Computed values

We ran r2SCAN on NbHoB4 (space group P6/mmm, hexagonal) and found that its electron-phonon resistivity at 300 K is 8.5 μΩ·cm.
When Al10Ga3ZnHfSc (space group P4mm, tetragonal) is calculated with r2SCAN, the electron-phonon resistivity at 300 K is 19.3 μΩ·cm.
When NdCoC2 (space group Amm2) is calculated with r2SCAN, the electron-phonon resistivity at 300 K is 63.7 μΩ·cm.
When GaDySb2 (space group C2221, orthorhombic) is calculated with r2SCAN, the electron-phonon resistivity at 300 K is 31.0 μΩ·cm.
We ran r2SCAN on IrMgPm (space group P21/m, monoclinic) and found that its electron-phonon resistivity at 300 K is 36.0 μΩ·cm.
We ran r2SCAN on Nb3ZrO (space group P4/nmm, tetragonal) and found that its electron-phonon resistivity at 300 K is 31.4 μΩ·cm.
We ran r2SCAN on In5CoTb (space group P4/mmm, tetragonal) and found that its electron-phonon resistivity at 300 K is 13.0 μΩ·cm.
When CaNi2CuZn2 (space group Cmmm) is calculated with r2SCAN, the electron-phonon resistivity at 300 K is 11.0 μΩ·cm.
We ran r2SCAN on TaWCN (space group Pmm2) and found that its electron-phonon resistivity at 300 K is 23.1 μΩ·cm.
We ran r2SCAN on Hf2B2C (space group R-3m) and found that its electron-phonon resistivity at 300 K is 7.4 μΩ·cm.
We ran r2SCAN on Ta4CN3 (space group P-6m2, hexagonal) and found that its electron-phonon resistivity at 300 K is 24.5 μΩ·cm.
When Au2MgSc (space group Fm-3m, cubic) is calculated with PBEsol, the electron-phonon resistivity at 300 K is 12.7 μΩ·cm.
We ran r2SCAN on CoMoB (space group Pnma, orthorhombic) and found that its electron-phonon resistivity at 300 K is 40.5 μΩ·cm.
When Ni4Be4P (space group R3m) is calculated with r2SCAN, the electron-phonon resistivity at 300 K is 13.3 μΩ·cm.
We ran r2SCAN on Ga5RhDy (space group P4/mmm, tetragonal) and found that its electron-phonon resistivity at 300 K is 16.0 μΩ·cm.
When Pt3NdB (space group P4mm, tetragonal) is calculated with r2SCAN, the electron-phonon resistivity at 300 K is 8.4 μΩ·cm.
We ran r2SCAN on TaNa2H6 (space group P-62m, hexagonal) and found that its electron-phonon resistivity at 300 K is 66.0 μΩ·cm.
When Ti2ScB6 (space group P6/mmm, hexagonal) is calculated with PBEsol, the electron-phonon resistivity at 300 K is 6.2 μΩ·cm.
When Sc6Zr2N7 (space group Fm-3m) is calculated with r2SCAN, the electron-phonon resistivity at 300 K is 19.6 μΩ·cm.
When MoZr4Ge3 (space group P-31m, trigonal) is calculated with PBEsol, the electron-phonon resistivity at 300 K is 101.7 μΩ·cm.
When TaWB2 (space group I-4m2) is calculated with r2SCAN, the electron-phonon resistivity at 300 K is 15.4 μΩ·cm.
We ran PBEsol on Sr2Na2N (space group P-3m1, trigonal) and found that its electron-phonon resistivity at 300 K is 10.7 μΩ·cm.
We ran r2SCAN on Ti5VC4 (space group C2/m) and found that its electron-phonon resistivity at 300 K is 78.2 μΩ·cm.
When BaC6 (P63/mmc) is measured, the resistivity is 3.85 μΩ cm (in the basal plane, 300 K, electrical conductivity, graphite intercalation compound). When BaC6 (space group P63/mmc) is calculated with r2SCAN, the electron-phonon resistivity at 300 K is 8.6 μΩ·cm.
We ran r2SCAN on NiTbC2 (space group Amm2, orthorhombic) and found that its electron-phonon resistivity at 300 K is 67.2 μΩ·cm.
When Nb2ZrC3 (space group P-3m1, trigonal) is calculated with r2SCAN, the electron-phonon resistivity at 300 K is 43.3 μΩ·cm.
We ran PBEsol on Zr2ScB2N2 (space group R-3m, rhombohedral) and found that its electron-phonon resistivity at 300 K is 11.5 μΩ·cm.
When Ni3GaTe2 (space group P63/mmc) is calculated with r2SCAN, the electron-phonon resistivity at 300 K is 22.0 μΩ·cm.
We ran r2SCAN on HfScN2 (space group R-3m, rhombohedral) and found that its electron-phonon resistivity at 300 K is 11.0 μΩ·cm.
We ran r2SCAN on ScMgCu2 (space group Fm-3m) and found that its electron-phonon resistivity at 300 K is 13.7 μΩ·cm.
When Ti4GeB4N (space group P63/mmc, hexagonal) is calculated with r2SCAN, the electron-phonon resistivity at 300 K is 56.7 μΩ·cm.
When Mg2TiN2 (space group P-3m1) is calculated with r2SCAN, the electron-phonon resistivity at 300 K is 17.0 μΩ·cm.